{"formula": "YAu₂Si", "sg": "Cmcm", "xc": "r2SCAN", "volume [Å³ per atom]": 19.0}
{"formula": "Zr₂NiIn₅", "sg": "P4₂/mnm", "xc": "r2SCAN", "volume [Å³ per atom]": 21.4}
{"formula": "NaErMgCl₆", "sg": "P3̄1c", "xc": "r²SCAN+rVV10", "volume [Å³ per atom]": 24.7}
{"formula": "WRu₃", "sg": "P6̄m2", "xc": "r2SCAN", "volume [Å³ per atom]": 14.1}
{"formula": "Er₃Al₂", "sg": "P4₂/mnm", "xc": "r2SCAN", "volume [Å³ per atom]": 24.8}
{"formula": "CaLa₂ScTe₄", "sg": "P2/m", "xc": "r²SCAN+rVV10", "volume [Å³ per atom]": 30.8}
{"formula": "CaPdPt₂Si₂", "sg": "P3̄m1", "xc": "r2SCAN", "volume [Å³ per atom]": 17.4}
{"formula": "Tl₆Br₅F", "sg": "C2/m", "xc": "r²SCAN+rVV10", "volume [Å³ per atom]": 32.1}
{"formula": "ZrTa₅Mo₆", "sg": "Immm", "xc": "r2SCAN", "volume [Å³ per atom]": 16.9}
{"formula": "Sc₂CoRu", "sg": "P4/mmm", "xc": "r2SCAN", "volume [Å³ per atom]": 16.0}
{"formula": "ZnScInS₃", "sg": "Cmcm", "xc": "r2SCAN", "volume [Å³ per atom]": 22.3}
{"formula": "CaMgCo₂F₈", "sg": "Cmmm", "xc": "r²SCAN+U", "volume [Å³ per atom]": 12.4}
{"formula": "Cs₄NpF₁₀", "sg": "I4/m", "xc": "r2SCAN", "volume [Å³ per atom]": 23.5}
{"formula": "BaLaCuS₃", "sg": "Pnma", "xc": "r²SCAN+rVV10", "volume [Å³ per atom]": 26.0}
{"formula": "TiTa₅", "sg": "Cmmm", "xc": "r2SCAN", "volume [Å³ per atom]": 17.9}
{"formula": "CrSbS₄", "sg": "C2/m", "xc": "r²SCAN+rVV10", "volume [Å³ per atom]": 21.0}
{"formula": "K5SbO4Br2", "sg": "Amm2", "xc": "r²SCAN+rVV10", "volume [Å³ per atom]": 23.8}
{"formula": "RbNa2BN2", "sg": "I4/mmm", "xc": "r2SCAN", "volume [Å³ per atom]": 15.7}
{"formula": "La₆SiSb₂Te₃", "sg": "C2/m", "xc": "r²SCAN+rVV10", "volume [Å³ per atom]": 33.7}
{"formula": "La₃Mg₂Al₇", "sg": "R3̄m", "xc": "r2SCAN", "volume [Å³ per atom]": 22.0}
{"formula": "C₁₆H₃₀Al₂N₂O₂", "sg": "P1̄", "xc": "r²SCAN+rVV10", "volume [Å³ per atom]": 8.5}
{"formula": "CuScSnS3", "sg": "P21/m", "xc": "r2SCAN", "volume [Å³ per atom]": 20.1}
{"formula": "Ti5TaSb2", "sg": "P-4m2", "xc": "r2SCAN", "volume [Å³ per atom]": 17.9}
{"formula": "Cs₃Ca₂CdBr₉", "sg": "P3̄m1", "xc": "r²SCAN+rVV10", "volume [Å³ per atom]": 35.1}